Calculated properties

compound & symmetry & method & result \\
\hline
Ge1 Mo1 Zr1 & Cmce, #64 & r²SCAN & net moment 0.00 μB per atom \\
O6 Pb2 Ti1 V1 & Pmm2, #25 & r2SCAN+U & energy of formation -2.31 eV per atom \\